{"compound": "rhombohedral Sr2AsBr", "space_group": "R-3m", "system": "(0001) biaxial strain, ε = +2.4%", "method": "HSE06", "calculated bandgap energy [eV]": 2.07}